First-principles data

1. CH₂OH* dissociation to HCHO* + H* on the (110) face of Al-terminated D0₂₃ (ZrAl3-type) ZrAl₃: harmonic transition-state theory on rev-vdW-DF2 (remark: this method missed its lab check on barriers) log10 of the rate constant of the forward reaction in s⁻¹ at 200 °C 5.7, log10 of the rate constant of the forward reaction in s⁻¹ at 300 °C 6.9, log10 of the rate constant of the forward reaction in s⁻¹ at 400 °C 7.8, log10 of the backward rate constant in site⁻¹ s⁻¹ at 300 °C and unit coverages 2.5